DFT results

crystal  space group  system  method  remark  result
PtHfSi2  Pmc21, orthorhombic  Au at the Pt position, under -1.2% of biaxial strain in the (010) plane (on the ordered crystal's own axes), 25% Au  DFT (r2SCAN)  doubtful: the average over energy may be far from the value at the Fermi level itself, and can even change the other way  electronic density of states near the Fermi level (within about 0.4 eV) 0.438 states/eV per atom
HfSn2Te5Se  -  sheet  DFT-LDA  doubtful: it includes the strain energy of another functional's geometry  E_mix (reference: HfSn2Se6 and HfSn2Te6 sheets of the same type) -22.50 meV atom⁻¹